Simulation summary

DFT-PBEsol run on NaLi3ScNbN4 [Pm, #6] finished: volume = 11.1 Å³ per atom